HISS run on Ni3Sb (I4/mmm), neutral antimony monovacancy, 32-atom cell finished: density of states within about 0.4 eV of the Fermi level = 0.531 states/eV per atom
PET-OMat-S (machine-learned potential) run on AlB2-type MnB2 (P6/mmm), Co substituting for Mn, 1 in 8 finished: substitution energy = 1.13 eV
HSE06+D3(BJ) run on HfTi2TaS2Te5Se (Pm) finished: density of states within about 0.4 eV of the Fermi level = 0.355 states/eV per atom
HSE06+D3(BJ) run on InGa2Te3 (Cm), 2D sheet, 2 layers finished: mean electron effective mass = 0.28 m_e
DFT-PBEsol run on Ga4N2AsSb (P-4m2), neutral gallium on the arsenic site, 32-atom cell (remark: doubtful) finished: density of states within about 0.4 eV of the Fermi level = 0.256 states/eV per atom
r2SCAN+SOC run on ZrTiTe3 (P21/m), (100) surface, 13.5 Å film (remark: doubtful: it includes the strain energy of another functional's geometry) finished: surface energy = 0.66 J/m2
rVV10 run on Pt3NiO8 (R-3m) (remark: doubtful) finished: mean electron effective mass = 2.48 m_e
rMS-RPBEl run on Fe5Si3 (P63/mcm), Rh substituting for Si, 8.33% Rh finished: density of states within about 0.4 eV of the Fermi level = 0.608 states/eV per atom, spin polarisation near the Fermi level = -42.88 %, net spin moment of the cell = 39.14 μB, largest spin moment on one atom = 2.764 μB